rev-vdW-DF2 predicts that the band of the antisymmetric C-H stretch of CH2 bonded to C and S (mixed with the antisymmetric C-H stretch of CH3 bonded to C; one mode per cell) at the reacting site after the step EtSH → SEt* + H* (EtSH dissociates at a bond to H) on bare W(110) surface (1.1 nm² per periodic cell) (remark: such values missed their lab check in r2SCAN+rVV10; the product may have lower forms) has a harmonic wavenumber of 3026 cm-1.